- half-Heusler MgPdSb (F-43m): r²SCAN+rVV10 density 6.80 g/cm3, decomposition energy ΔE_d (compound minus competing phases) -48 meV/atom, crystal binding energy relative to isolated atoms 3.67 eV atom⁻¹, DOS(E_F) 0.40 per eV per atom
- HfNbTe4 (P2/m): r2SCAN meta-GGA density 7.12 g/cm3, decomposition energy ΔE_d (compound minus competing phases) 51 meV/atom, crystal binding energy relative to isolated atoms 4.37 eV atom⁻¹, DOS(E_F) 0.43 per eV per atom
- CuFeGe2O6 (C2/c): r²SCAN+U density 5.24 g/cm3, decomposition energy ΔE_d (compound minus competing phases) 71 meV/atom
- KWO3 (Pm-3m): r2SCAN meta-GGA density 7.45 g/cm3, decomposition energy ΔE_d (compound minus competing phases) -8 meV/atom, crystal binding energy relative to isolated atoms 5.80 eV atom⁻¹, DOS(E_F) 0.20 per eV per atom
- ScV17B36 (P6/mmm): r2SCAN meta-GGA density 5.09 g/cm3, crystal binding energy relative to isolated atoms 6.43 eV atom⁻¹, DOS(E_F) 0.369 per eV per atom
- KYPt4 (F-43m): r2SCAN meta-GGA density 13.28 g/cm3, crystal binding energy relative to isolated atoms 5.35 eV atom⁻¹, DOS(E_F) 0.797 per eV per atom
- silicon pyrophosphate (P6_3/m), spin-paired calculation: r2SCAN meta-GGA density 2.92 g/cm3, crystal binding energy relative to isolated atoms 5.61 eV atom⁻¹ [measured: SiP2O7 (AIII, monoclinic, P21/c): density 3.046 g/cm³ (single crystal, X-ray density, X-ray diffraction)]
- Y2Rh6Si (Fm-3m): r2SCAN meta-GGA density 9.26 g/cm3, decomposition energy ΔE_d (compound minus competing phases) 2 meV/atom, crystal binding energy relative to isolated atoms 5.85 eV atom⁻¹, DOS(E_F) 0.80 per eV per atom
- K11Zr26N39 (P-1): r2SCAN meta-GGA density 4.97 g/cm3, decomposition energy ΔE_d (compound minus competing phases) 36 meV/atom, crystal binding energy relative to isolated atoms 6.06 eV atom⁻¹, DOS(E_F) 0.28 per eV per atom
- ordered K0.5Li0.5CuSi2O5F (P-1): r²SCAN+U density 3.44 g/cm3, decomposition energy ΔE_d (compound minus competing phases) -3 meV/atom
- wurtz-stannite Li2CdSnS4: r2SCAN meta-GGA density 3.40 g/cm3, decomposition energy ΔE_d (compound minus competing phases) -10 meV/atom, crystal binding energy relative to isolated atoms 3.41 eV atom⁻¹
- PtTi4Te8 (P-3m1): r2SCAN meta-GGA density 6.94 g/cm3, decomposition energy ΔE_d (compound minus competing phases) 78 meV/atom, crystal binding energy relative to isolated atoms 4.01 eV atom⁻¹, DOS(E_F) 0.44 per eV per atom
- RbTiO2 (R-3m): r2SCAN meta-GGA density 4.99 g/cm3, decomposition energy ΔE_d (compound minus competing phases) 179 meV/atom, crystal binding energy relative to isolated atoms 5.27 eV atom⁻¹
- Fe2GaB2H (Cmmm): r2SCAN meta-GGA density 6.89 g/cm3, decomposition energy ΔE_d (compound minus competing phases) 234 meV/atom, crystal binding energy relative to isolated atoms 4.43 eV atom⁻¹, DOS(E_F) 0.33 per eV per atom
- B2 RhAl (Pm-3m): r2SCAN meta-GGA density 8.17 g/cm3, decomposition energy ΔE_d (compound minus competing phases) -177 meV/atom, crystal binding energy relative to isolated atoms 5.68 eV atom⁻¹, DOS(E_F) 0.22 per eV per atom [measured: density 8.1 g/cm³ (X-ray)]
- KThMg2P2N (P4/nmm): r²SCAN+rVV10 density 4.45 g/cm3, decomposition energy ΔE_d (compound minus competing phases) 3 meV/atom, crystal binding energy relative to isolated atoms 4.45 eV atom⁻¹
- Zr5Si3N (P6_3/mcm): r2SCAN meta-GGA density 6.04 g/cm3, decomposition energy ΔE_d (compound minus competing phases) 0 meV/atom, crystal binding energy relative to isolated atoms 6.42 eV atom⁻¹, DOS(E_F) 0.36 per eV per atom
- Co2Au3Al3 (P4/mmm): r2SCAN meta-GGA density 11.64 g/cm3, decomposition energy ΔE_d (compound minus competing phases) 27 meV/atom, crystal binding energy relative to isolated atoms 4.18 eV atom⁻¹, DOS(E_F) 0.28 per eV per atom
- K2PbSi3O9 (P6_3/m): r2SCAN meta-GGA density 3.98 g/cm3, decomposition energy ΔE_d (compound minus competing phases) 16 meV/atom, crystal binding energy relative to isolated atoms 5.39 eV atom⁻¹
- GdBiV5O14(PO4) (P1): r2SCAN meta-GGA density 3.98 g/cm3, decomposition energy ΔE_d (compound minus competing phases) 67 meV/atom, crystal binding energy relative to isolated atoms 5.74 eV atom⁻¹
- Hf4Ge2Si4SbTe (Amm2): r²SCAN+rVV10 density 9.17 g/cm3, decomposition energy ΔE_d (compound minus competing phases) 44 meV/atom, crystal binding energy relative to isolated atoms 5.55 eV atom⁻¹, DOS(E_F) 0.22 per eV per atom
- Bi3TiF13 (Cmcm): r2SCAN meta-GGA density 5.72 g/cm3, decomposition energy ΔE_d (compound minus competing phases) 51 meV/atom, crystal binding energy relative to isolated atoms 4.23 eV atom⁻¹
- Tl3InZr2O10 (Pmc21): r2SCAN meta-GGA density 8.14 g/cm3, decomposition energy ΔE_d (compound minus competing phases) 80 meV/atom, crystal binding energy relative to isolated atoms 5.01 eV atom⁻¹
- Cd5Ga6O14 (Cmc21): r2SCAN meta-GGA density 6.07 g/cm3, decomposition energy ΔE_d (compound minus competing phases) 39 meV/atom, crystal binding energy relative to isolated atoms 4.21 eV atom⁻¹
- Ni6IrCu (Fm-3m): r2SCAN meta-GGA density 11.24 g/cm3, decomposition energy ΔE_d (compound minus competing phases) 22 meV/atom, crystal binding energy relative to isolated atoms 4.85 eV atom⁻¹, DOS(E_F) 1.04 per eV per atom
- Nb2CSe2 (R-3m): r²SCAN+rVV10 density 6.86 g/cm3, decomposition energy ΔE_d (compound minus competing phases) 45 meV/atom, crystal binding energy relative to isolated atoms 6.22 eV atom⁻¹, DOS(E_F) 0.15 per eV per atom
- TlCuZn14S16 (P-4m2): r²SCANh density 4.43 g/cm3, decomposition energy ΔE_d (compound minus competing phases) 15 meV/atom
- Pt6Al3Ge2Si (P2_1): GGA-PBEsol density 12.63 g/cm3, decomposition energy ΔE_d (compound minus competing phases) 35 meV/atom, DOS(E_F) 0.25 per eV per atom
- Lu6Os6Ga17 (Fm-3m): r2SCAN meta-GGA density 11.10 g/cm3, crystal binding energy relative to isolated atoms 4.72 eV atom⁻¹, DOS(E_F) 0.452 per eV per atom
- ordered CuHg0.5Zn1.5AlTe4 (C2): r2SCAN meta-GGA density 5.77 g/cm3, decomposition energy ΔE_d (compound minus competing phases) 5 meV/atom, crystal binding energy relative to isolated atoms 2.82 eV atom⁻¹
- CuAlSi2P4 (Pc): r2SCAN meta-GGA density 3.04 g/cm3, decomposition energy ΔE_d (compound minus competing phases) 11 meV/atom, crystal binding energy relative to isolated atoms 4.20 eV atom⁻¹
- Ba8Bi2O11 (Cm): r2SCAN meta-GGA density 6.59 g/cm3, decomposition energy ΔE_d (compound minus competing phases) 48 meV/atom, crystal binding energy relative to isolated atoms 4.91 eV atom⁻¹